RuNiGe2 in P4/mmm by PBE -> volume 14 Å³ per atom
InAlAsBi in R3m, (11-20) surface, d_slab = 20.1 Å by r2SCAN+D3(BJ) -> calculated Eg (direct) 0.453 eV
CrMoN2 in P3m1, neutral N-site vacancy (site 1 of 4), supercell of 32 atoms by PBE -> DOS near EF (about ±0.4 eV) 0.552 states/eV per atom
TaNiAl2 in I-4m2, (100) surface, d_slab = 5.6 Å by LDA -> calculated VBM–CBM gap 0.0 eV
HfNb3N4 in Imm2 by PBE -> DOS near EF (about ±0.4 eV) 0.308 states/eV per atom
PdNiGe2 in Pmc21, (010) surface, d_slab = 6.0 Å by PBEsol -> DOS near EF (about ±0.2 eV) 0.512 states/eV per atom
InGaS3 in C2/m, (001) surface, 7.0 Å film by r2SCAN (remark: doubtful: a label or description may not fit the structure that was computed) -> surface energy per unit area 0.5 J m⁻²
ordered Cd0.25Zn0.75O in P3m1, N incorporated on the O sublattice (site 2 of 4), sublattice concentration 1/16 by PBEsol -> ΔE_sub 4.4 eV